Computed values

PBEsol interface lineup with HSE06 bulk band edges including spin-orbit coupling predicts that Sc3Si5/Si (1/3 In in plane 1, doping 3 × 10²⁰ cm⁻³) has an energy barrier for electrons of 0.568 eV. LDA predicts that the La/GaP(110) interface with an interlayer of 2 atomic layers of MgS has an energy barrier for electrons of 1.43 eV, a log10 of the midgap density of states of 13.27 per eV and cm² and a work per unit area to separate the interface into two free surfaces of 1.44 J m⁻².